DFT results

Crystal, System, Theory, Result
rock-salt BaTe, "Sb_Te defect, 1 in 16", r²SCAN+D4, M_tot per cell 1 Bohr magnetons; maximum site-projected spin moment 0.467 Bohr magnetons
δ-TiH2, "V_H^× defect, 48-atom cell", PBEsol, mean outward displacement of first-shell atoms from the defect site -0.033 angstrom; maximum change in position of a host atom 0.033 angstrom